## Ba3SnS in #63
r²SCAN+rVV10 results
energy of formation: -1.34 eV/atom

## BaZrTe3 in #62
r²SCAN+rVV10 results
energy of formation: -1.48 eV/atom

## Cs2K2PdPtC4 in #92
r2SCAN results
energy of formation: -0.09 eV/atom

## Mg3B5C in #38
r2SCAN results
energy of formation: -0.17 eV/atom

## CuB3S4 in C2/m
r2SCAN results
energy of formation: -0.42 eV/atom

## RbAu in Fm-3m
r2SCAN results
energy of formation: -0.25 eV/atom

## Li2Ag4Te3 in #156
r²SCAN+D4 results
energy of formation: -0.42 eV/atom

## Ba4Bi3SnO12 in #148
r²SCAN+rVV10 results
energy of formation: -2.18 eV/atom

## RbCuO in #63
r²SCAN+U results
energy of formation: -1.11 eV/atom

## Mo3Tc4RuAl2 in #123
PBEsol results
energy of formation: -0.21 eV/atom

## PdBeSi in P4/nmm
LDA results
energy of formation: -0.29 eV/atom

## PdTe3 in Im-3m
r²SCAN+rVV10 results
energy of formation: -0.05 eV/atom